First-principles data

| Compound | Space group | System | Method | Isotropic ¹³C hyperfine coupling constant [MHz] | b(¹³C) (where A∥ = a + 2b) [MHz] | net spin within the atom's Voronoi cell [electrons] | s-projected spin magnetization within the atom's PAW sphere [electrons] | p contribution to the site's PAW-sphere spin magnetisation [electrons] |
|---|---|---|---|---|---|---|---|---|
| 4H-SiC | P63mc | substitutional mercury impurity at the silicon site, 4H polytype, charge +1, spin 3/2, on the hexagonal site of Si, about C3v symmetry, nucleus: C with 4 Si at 1.88 to 1.89 Å, 2.87 Å from the atom with the most spin, mean of 6 alike | HSE06 | 3.88 | 2.12 | 0.056 | 0.003 | 0.034 |
| C | Fd-3m | sulfur on a lattice site paired with sulfur on a lattice site, charge +1, spin 1/2, about C2h symmetry, nucleus: C with 4 C at 1.51 to 1.56 Å, 2.56 Å from the atom with the most spin, mean of 4 alike | HSE06 | 9.91 | 1.65 | 0.013 | 0.001 | 0.005 |